First-principles data

r²SCAN gives the V_B–N complex in HfB2 (P6/mmm) (remark: not checked against measurements) a log₁₀(N_vac/N_host) for a trapped N fraction of 0.5 at T = 100 °C of -39.0, a log₁₀(N_vac/N_host) for a trapped N fraction of 0.5 at T = 400 °C of -21.9 and a log₁₀(N_vac/N_host) for a trapped N fraction of 0.5 at T = 800 °C of -14.0.